{"formula": "ScMnInBi₃", "sg": "P4/nmm", "xc": "r2SCAN+rVV10", "magnetic moment [μ_B/atom]": 0.00}
{"formula": "Al₂VSe₄", "sg": "P-3m1", "xc": "r2SCAN+rVV10", "magnetic moment [μ_B/atom]": 0.00}
{"formula": "ZnAl₃O₅", "sg": "P2₁/c", "xc": "r2SCAN", "magnetic moment [μ_B/atom]": 0.00}
{"formula": "SrScO2", "sg": "P4/mmm", "xc": "r2SCAN", "magnetic moment [μ_B/atom]": 0.00}
{"formula": "NiB8", "sg": "Pm", "xc": "r2SCAN", "magnetic moment [μ_B/atom]": 0.00}
{"formula": "TiNb₃O₆", "sg": "R-3", "xc": "r2SCAN+U", "magnetic moment [μ_B/atom]": 0.00}
{"formula": "Y₂Ge₃N₄", "sg": "P-42₁m", "xc": "HSE06", "magnetic moment [μ_B/atom]": 0.00}
{"formula": "ZnAl2S4", "sg": "I-4", "xc": "r2SCAN", "magnetic moment [μ_B/atom]": 0.00}
{"formula": "GaSiO₂(BO₃)", "sg": "P1", "xc": "r2SCAN", "magnetic moment [μ_B/atom]": 0.00}
{"formula": "Zr₂WO₇", "sg": "C2/m", "xc": "r2SCAN+rVV10", "magnetic moment [μ_B/atom]": 0.00}
{"formula": "SnSe₇", "sg": "P1", "xc": "r2SCAN+rVV10", "magnetic moment [μ_B/atom]": 0.00}
{"formula": "Ni₂IrO₅", "sg": "C2/c", "xc": "r2SCAN+U", "magnetic moment [μ_B/atom]": 0.29}
{"formula": "Rb₃CaY₃Te₇", "sg": "R3m", "xc": "r2SCAN+rVV10", "magnetic moment [μ_B/atom]": 0.00}
{"formula": "Au₃SbSe₄", "sg": "C2/c", "xc": "r2SCAN+rVV10", "magnetic moment [μ_B/atom]": 0.00}
{"formula": "calcium metagermanate wollastonite", "xc": "r2SCAN", "magnetic moment [μ_B/atom]": 0.00}
{"formula": "CaMgMnN2", "sg": "P3m1", "xc": "r2SCAN", "magnetic moment [μ_B/atom]": 0.00}
{"formula": "Fe₃GaO₆", "sg": "P-1", "xc": "HSE06", "magnetic moment [μ_B/atom]": 0.00}
{"formula": "MgZrTe₃", "sg": "Pc", "xc": "r2SCAN+rVV10", "magnetic moment [μ_B/atom]": 0.00}
{"formula": "CaGa₂WTe₆", "sg": "P-31m", "xc": "r2SCAN", "magnetic moment [μ_B/atom]": 0.00}
{"formula": "ScIn₅S₄", "sg": "P2₁/m", "xc": "r2SCAN+rVV10", "magnetic moment [μ_B/atom]": 0.00}
{"formula": "MoMnRuIr₅", "sg": "Amm2", "xc": "r2SCAN", "magnetic moment [μ_B/atom]": 0.00}
{"formula": "BiGaO2", "sg": "Ibam", "xc": "r2SCAN+rVV10", "magnetic moment [μ_B/atom]": 0.00}
{"formula": "Cu₂GaGe", "sg": "R-3m", "xc": "r2SCAN", "magnetic moment [μ_B/atom]": 0.00}
{"formula": "ZrNbMoMn₃", "sg": "P6₃mc", "xc": "r2SCAN", "magnetic moment [μ_B/atom]": 0.00}
{"formula": "VNi₂Sn₂", "sg": "P2₁/c", "xc": "r2SCAN", "magnetic moment [μ_B/atom]": 0.00}
{"formula": "YCoGe", "sg": "P-62m", "xc": "r2SCAN", "remark": "the magnetic order is undecided", "magnetic moment [μ_B/atom]": 0.00}
{"formula": "SrSn₂O₅", "sg": "Pbam", "xc": "r2SCAN+rVV10", "magnetic moment [μ_B/atom]": 0.00}
{"formula": "BiMoS3", "sg": "P21", "xc": "r2SCAN+rVV10", "magnetic moment [μ_B/atom]": 0.00}
{"formula": "VSiO₃", "sg": "Cmcm", "xc": "r2SCAN+U", "magnetic moment [μ_B/atom]": 0.00}
{"formula": "KLaReTcO₆", "sg": "P-6m2", "xc": "HSE06", "magnetic moment [μ_B/atom]": 0.00}
{"formula": "FePd₆Au", "sg": "C2/m", "xc": "r2SCAN", "magnetic moment [μ_B/atom]": 0.62}
{"formula": "GaTiAsO6", "sg": "Pna21", "xc": "r2SCAN+rVV10", "magnetic moment [μ_B/atom]": 0.00}